Calculated properties

monoclinic C4H4Cl2HgN2O (space group P21/c) was studied in r²SCAN+rVV10 (remark: doubtful), where its harmonic mean of the directional hole effective masses equals 6.059 m_0.
Within DFT (LDA), hexagonal delafossite CuYO2 (+2.4% biaxial strain in the (10-10) plane, other dimensions held) (remark: doubtful) is found to have a harmonic mean of the directional hole effective masses of 1.693 m_0.
CsCl-type SrTe was studied in DFT-PBEsol, where its harmonic mean of the directional hole effective masses equals 0.250 m_0 and its median optical transition energy equals 4.137 eV.
Within rVV10, trigonal ZrSn2SSe5 (space group P3m1) (remark: doubtful) is found to have a harmonic mean of the directional hole effective masses of 0.575 m_0.
TeAsCl (space group C2/m) was studied in LAK, where its harmonic mean of the directional hole effective masses equals 0.542 m_0.
Within DFT (r2SCAN), monoclinic AlIn2P2As (space group Cm) (on the lattice of In2GaP2As) is found to have a harmonic mean of the directional hole effective masses of 0.221 m_0.
orthorhombic ZrSnO3 (space group Amm2) (+1% biaxial strain in the (010) plane, other dimensions held) was studied in DFT (r2SCAN), where its harmonic mean of the directional hole effective masses equals 0.600 m_0, its total energy per atom referenced to zero strain equals 1.972 meV atom⁻¹ and its average in-plane stress (tensile positive) equals 2.513 GPa.
Within DFT (LDA), monoclinic ScInCl6 (space group C2) (remark: doubtful) is found to have a harmonic mean of the directional hole effective masses of 1.660 m_0.
orthorhombic AlGa2B2N5 (space group Imm2) (+1.8% shear strain between [010] and [001]) was studied in DFT (r2SCAN) (remark: doubtful), where its harmonic mean of the directional hole effective masses equals 0.795 m_0.
Within DFT (r2SCAN), tetragonal CdPb4S3Se2 (space group I4/mmm) is found to have a harmonic mean of the directional hole effective masses of 0.193 m_0 and a median optical transition energy of 3.316 eV.
tetragonal Bi2Yb4O (space group I4/mmm) was studied in DFT-PBEsol (remark: 4f levels left out), where its harmonic mean of the directional hole effective masses equals 0.123 m_0, its GH equals 36.98 GPa, its VRH-averaged elastic modulus E equals 91.00 GPa, its elastic tensor component C11 equals 124.5 GPa and its elastic tensor component C12 equals 24.61 GPa.
Within DFT (r2SCAN), cubic TaSn2InO6 (space group Fm-3m) is found to have a harmonic mean of the directional hole effective masses of 0.472 m_0 and a median optical transition energy of 5.578 eV.
trigonal Pb2Sn2SSe3 (space group P3m1) (at 3 GPa) was studied in TASK, where its harmonic mean of the directional hole effective masses equals 0.233 m_0.
Within hybrid DFT (HSE06), tetragonal In2NaAgS4 (space group I-42m) (remark: doubtful) is found to have a harmonic mean of the directional hole effective masses of 0.663 m_0.
Within DFT (r2SCAN), orthorhombic Ti2ZrBa3O9 (space group Pmm2) (at 3 GPa) (remark: doubtful) is found to have a harmonic mean of the directional hole effective masses of 1.322 m_0.
monoclinic As7PS12 (space group Pm) was studied in rev-vdW-DF2, where its harmonic mean of the directional hole effective masses equals 0.986 m_0.
Within DFT (LDA), cubic MnNaCsH6 (space group F-43m) (remark: doubtful) is found to have a harmonic mean of the directional hole effective masses of 1.498 m_0.
Within r²SCAN+rVV10, monoclinic C6H4BCl3N2Se (space group C2/m) (at 4.5 GPa) (remark: doubtful) is found to have a harmonic mean of the directional hole effective masses of 1.700 m_0.
Within DFT-PBEsol, R-Nb2O5 (+1.2% uniaxial strain along [001]) is found to have a harmonic mean of the directional hole effective masses of 1.958 m_0, a total energy per atom referenced to zero strain of 1.152 meV atom⁻¹ and a uniaxial stress σ (positive in tension) of 2.308 GPa.
Within DFT (r2SCAN), monoclinic Zr3PbSrO8 (space group Cm) (remark: doubtful) is found to have a harmonic mean of the directional hole effective masses of 1.454 m_0.
Within DFT (LDA), oxammite (C2H10N2O5) is found to have a harmonic mean of the directional hole effective masses of 4.204 m_0.
Within AM05, Lu2Al3P3S3 (space group Pmm2) is found to have a harmonic mean of the directional hole effective masses of 1.309 m_0.
cinnabar (HgS) was studied in rev-vdW-DF2, where its harmonic mean of the directional hole effective masses equals 1.156 m_0.
Within BLYP, cubic GeHfO3 (space group Pm-3m) (at 9 GPa) (remark: doubtful) is found to have a harmonic mean of the directional hole effective masses of 1.614 m_0.
Within DFT (LDA), triclinic C7H8O2Te (space group P-1) is found to have a harmonic mean of the directional hole effective masses of 2.095 m_0.
Within r²SCAN+D3(BJ), rhombohedral CS14 (space group R-3m) (at 6 GPa) is found to have a harmonic mean of the directional hole effective masses of 1.599 m_0.
triclinic C20H17N3O3 (space group P1) (at 1.5 GPa) was studied in HSE06+D3(BJ) (remark: doubtful), where its harmonic mean of the directional hole effective masses equals 3.166 m_0.
Within TASK, SnHg3S4 (space group P-43m) is found to have a harmonic mean of the directional hole effective masses of 1.055 m_0.
hexagonal GeHF3 (space group P63) (at 8 GPa) was studied in r²SCAN+rVV10, where its harmonic mean of the directional hole effective masses equals 2.204 m_0.
orthorhombic Mg5S3Se2 (space group Immm) was studied in DFT-PBEsol, where its harmonic mean of the directional hole effective masses equals 0.566 m_0, its GH equals 50.04 GPa, its VRH-averaged elastic modulus E equals 121.9 GPa, its polycrystalline Poisson's ratio ν (Hill average) equals 0.218 and its longitudinal sound speed in the polycrystalline material equals 6.421 km s⁻¹.
BeCu2ZrS4 (space group I-42m) was studied in DFT (LDA) (remark: doubtful), where its harmonic mean of the directional hole effective masses equals 0.857 m_0.
Within rVV10, monoclinic C9H3Cl2NO2S (space group C2/c) (remark: doubtful) is found to have a harmonic mean of the directional hole effective masses of 5.611 m_0.